DFT results

When ordered In₀.₅Ga₀.₅As₀.₇₅Sb₀.₂₅ (space group #6) (+2% isotropic strain within the (001) plane) is calculated with GGA-PBEsol, the longest distance from In to its first shell of neighbours is 2.798 Å and the strain normal to the (001) plane is -1.136 %.